First-principles data

compound, symmetry, functional, calculated density [g/cm3], energy relative to competing phases [meV/atom], cohesive energy [eV per atom], expt.
monoclinic Ni(OH)2 (nickelous hydroxide), Cm, r2SCAN meta-GGA, 4.14, -8, 4.10, "Ni(OH)2 (β, P-3m1): density 3850 kg/m³"
monoclinic K5Mo4O14F, C2/c, r2SCAN meta-GGA, 3.43, 2, 5.12, -